DFT results

- Na₂UTe₂O₁₀(001) (C2/m), O-terminated, with Te beneath, from the bulk band edges: DFT-HSE06 electron affinity 3.62 eV
- ScAsS3 (Pnma), (001) surface, ending in S over As, from the bulk band edges: DFT-HSE06 electron affinity 4.88 eV
- AgCuIn₂Te₂Se₂(110) (C2), Te-terminated, with In beneath, from the bulk band edges: r²SCAN+rVV10 electron affinity 4.84 eV
- In₂(CN₂)₃(01-12) (R-3c), N-terminated, with C beneath, from the bulk band edges: DFT-HSE06 electron affinity 3.89 eV
- YVO2(SeO3)2 (Aem2), (110) surface, ending in O over O and O, from the bulk band edges: DFT-r2SCAN electron affinity 5.57 eV
- Ba₂FeO₄(010) (P2₁/c), BaO-terminated, with BaO beneath, from the bulk band edges: r²SCAN+U electron affinity 2.61 eV
- platinous sulfide(001) (P4₂/m), terminated by a half-occupied layer of Pt, with 2 S beneath, from the bulk band edges: DFT-HSE06 electron affinity 5.33 eV
- gamma-MnO2 (C2/m), (001) surface, ending in O over O and Mn, from the bulk band edges: r²SCAN+U electron affinity 6.73 eV [expt.: MnO2 (β, P42/mnm): electron affinity 5.29 eV (pyrolytic, high vacuum after heat treatment)]
- disodium manganese diphosphate(001) (P-1), NaO-terminated, with P beneath, from the bulk band edges: r²SCAN+U electron affinity 0.15 eV
- ErSF(101) (P4/nmm), S-terminated, with F beneath, from the bulk band edges: DFT-HSE06 (remark: 4f levels left out) electron affinity 4.78 eV
- Ba₂Bi₂O₂S₃(010) (C2/m), Ba₂Bi₂O₂S₃-terminated, with Ba₂Bi₂O₂S₃ beneath, from the bulk band edges: r²SCAN+rVV10 electron affinity 2.54 eV
- Nd2Pt2O7 (Fd-3m), (331) surface, ending in O over O and Nd3PtO4, from the bulk band edges: DFT-r2SCAN (remark: 4f levels left out) electron affinity 3.76 eV